First-principles data

CaFe2O4-type BaLa2O4, Y-for-Ba substitution (YBa) by HSE06 (remark: further charges may be stable) → transition level above valence band (+1/0) 4.53 eV, transition level below conduction band (+1/0) 0.01 eV
thortveitite (Sc2Si2O7) [C2/m], Co on Sc's site by HSE06 → transition level above valence band (+3/0) 0.19 eV, transition level below conduction band (+3/0) 6.20 eV, transition level above valence band (0/-1) 2.16 eV, transition level below conduction band (0/-1) 4.23 eV